## In2Al2NP3 [P3m1, no. 156], neutral vacancy on the In sublattice (V(In)) (next to 3 N and 1 P), 32-atom cell, from the pure elements
PET-OMat-S (machine-learned potential) results
energy of formation: 4.4 eV